Calculated properties

Task: estimate the PBE0-D3(BJ)//ωB97X-D3(BJ) result for the gas-phase ligand exchange Al(CH3)2Cl + Si2H6 → AlH(CH3)2 + SiH3SiH2Cl (remark: not checked against measurements; the saddle lies below the separated products).
Answer: ΔH‡(298 K) relative to separated reactants on the singlet surface 65.2 kJ mol⁻¹

Q: What does r²SCAN-D4//PBE0-D3(BJ) give for the gas-phase reaction MoCpMe(CO)3 + NH3 → MoMe(NH2)(CO)3 + CpH (remark: not checked against measurements; the barrier from the reactants' complex may be much higher)?
A: The H_TS − ΣH(separated reactants) at 298 K, one step is 186.8 kJ mol⁻¹.

Task: estimate the r²SCAN-D4//ωB97X-D3(BJ) result for the gas-phase ligand exchange SiCl4 + Al(N(CH3)2)3 → SiCl3N(CH3)2 + Al(N(CH3)2)2Cl (remark: not checked against measurements).
Answer: ΔH‡(298 K) relative to separated reactants on the singlet surface 12.1 kJ mol⁻¹

Q: What does PBE0-D3(BJ)//ωB97X-D3(BJ) give for the gas-phase reaction Zr(N(CH3)2)4 + Si(NH2)4 → Zr(NHSi(NH2)3)(N(CH3)2)3 + HN(CH3)2 (second reactant: a molecular model of an amino group; surface modeled: silicon nitride) (remark: not checked against measurements; another of the model's groups binds in the highest saddle, which may lie too low)?
A: The ΔH‡(298 K) relative to separated reactants on the singlet surface is -25.2 kJ mol⁻¹.

Task: estimate the ωB97M-V//PBE0-D3(BJ) result for the gas-phase reaction TiCpEt3 → TiCpHEt2 + C2H4 (remark: not checked against measurements).
Answer: Δ‡H at 298 K (one step) 126.8 kJ mol⁻¹, Gibbs free energy of activation at 298 K and 1 bar (one step) 131 kJ mol⁻¹, Gibbs free energy of activation at 500 K and 1 bar (one step) 133 kJ mol⁻¹ and Gibbs free energy of activation at 700 K and 1 bar (one step) 135 kJ mol⁻¹

Q: What does r²SCAN-D4//ωB97X-D3(BJ) give for the reaction of TaBr5 with HI to form TaBr4I and HBr in the gas phase (remark: the same calculation in ωB97M-V missed its lab check on activation energies; the saddle lies below the separated products)?
A: The ΔH‡(298 K) relative to separated reactants on the singlet surface is 12.4 kJ mol⁻¹.

Task: estimate the ωB97M-V//ωB97X-D3(BJ) result for the gas-phase abstraction SiBr4 + H → SiBr3 + HBr (remark: this method missed its lab check on activation energies).
Answer: enthalpy barrier at 298 K with respect to the free reactants on the doublet potential energy surface 48.7 kJ mol⁻¹

Task: estimate the ωB97M(2)//PBE0-D3(BJ) result for the gas-phase reaction AsH2(nPr) → AsH3 + propene (remark: not checked against measurements).
Answer: Δ‡H at 298 K (one step) 273.6 kJ mol⁻¹

Task: estimate the r²SCAN-D4//ωB97X-D3(BJ) result for the reaction of Zn(C2H5)2 with HCl to form Zn(C2H5)Cl and C2H6 in the gas phase (remark: the same calculation in ωB97M-V missed its lab check on activation energies).
Answer: ΔH‡(298 K) relative to separated reactants on the singlet surface 0.4 kJ mol⁻¹

Task: estimate the PBE0-D3(BJ)//ωB97X-D3(BJ) result for the homogeneous gas reaction SiHCl3 + CH3 → SiCl3 + CH4 (abstraction route) (remark: the same calculation in ωB97M-V missed its lab check on activation energies).
Answer: enthalpy barrier at 298 K with respect to the free reactants on the doublet potential energy surface 6.8 kJ mol⁻¹

Task: estimate the PBE0-D3(BJ) result for the gas-phase reaction SiH2Cl2 + HF → SiHFCl2 + H2 (remark: not checked against measurements; the barrier from the reactants' complex may be much higher).
Answer: H_TS − ΣH(separated reactants) at 298 K, one step 116.6 kJ mol⁻¹ and ΔS_act at 298 K, 1 bar (one step, reactants at infinite separation) -130 J/(mol K)

Q: What does ωB97M-V//ωB97X-D3(BJ) give for the gas-phase abstraction AlH(CH3)2 + Cl → AlH(CH2)(CH3) + HCl (remark: this method missed its lab check on activation energies; the saddle lies below the separated products)?
A: The enthalpy barrier at 298 K with respect to the free reactants on the doublet potential energy surface is -39.3 kJ mol⁻¹.